First-principles data

At the HSE level, an O vacancy with added S near the interface of amorphous SiO2 on amorphous InGaZnO4 (0.8 Å into the amorphous InGaZnO4 from interface 1) (remark: one site in one model; a lower structure may be missing; includes a wider rearrangement of the stack; an unsure charge correction; not checked against measurements) shows a passivation reaction energy (negative if exothermic) exchanging atoms with orthorhombic S8 (Fermi level at mid-gap of amorphous InGaZnO4) of -0.18 eV and a H2S passivation energy with H2 as by-product, negative when exothermic, Fermi level mid-gap in amorphous InGaZnO4 of 0.25 eV. According to HSE, defect complex of an oxygen vacancy and an added sulfur atom near the a-Al2O3/a-InGaZnO4 heterointerface (6.4 Å into the amorphous InGaZnO4 from interface 1) (remark: one site in one model; the defect moves or rebonds away from this site; a lower structure may be missing; its depth differs with its charge; not checked against measurements) has a passivation reaction energy (negative if exothermic) exchanging atoms with orthorhombic S8 (Fermi level at mid-gap of amorphous InGaZnO4) of 1.29 eV and a H2S passivation energy with H2 as by-product, negative when exothermic, Fermi level mid-gap in amorphous InGaZnO4 of 1.71 eV.